First-principles data

Calculations on a (100)-oriented film of TaNb2W2Mo (roughly 10 angstroms thick, using the ordered phase's crystallographic axes, outermost molybdenum atoms replaced by titanium) with r²SCAN yield a vacuum work function of 3.82 eV.
Calculations on a (101)-oriented film of Pt4Ag (roughly 10 Å in thickness, a {531} face of the cubic parent, outermost platinum substituted with nickel) with r²SCAN (remark: doubtful) yield a vacuum work function of 4.69 eV.
With MS0, we obtain for Fe3Co3Ni4 (space group #156) (remark: doubtful: it includes the strain energy of another functional's geometry) a ΔEf of 0.00 eV atom⁻¹.
Calculations on a (110)-oriented AuZn4Ga surface (space group #123) (7.3 Å thin film) with r²SCAN yield an average nearest-neighbour interatomic distance of 2.589 Å, a vertical distance between the film's topmost and bottommost nuclei of 5.099 Å and a min. internuclear distance of 2.546 Å.